Simulation summary

Compound  Case  Method  Remark  Arrhenius activation energy of molecular desorption (250 °C) [eV]  Log10 of the rate constant of molecular desorption in s⁻¹ (150 °C)  Log10 of the rate constant of molecular desorption in s⁻¹ (250 °C)  Log10 of the rate constant of molecular desorption in s⁻¹ (350 °C)  Log10 of the rate constant of molecular desorption in s⁻¹ (450 °C)
methylated amorphous SiO2 with 2.8 Si-CH3/nm² and 1.4 OH/nm² (model of SiOCH)  bis(tert-butylimido)bis(dimethylamido)molybdenum adsorbed, in-plane cell area 1.45 nm²  transition-state theory on HSE06-D3(BJ)//r2SCAN+rVV10  not checked against measurements; one patch of a glass that a learned potential made; the slab may have a lower form  1.05  7.6  10.0  11.6  12.8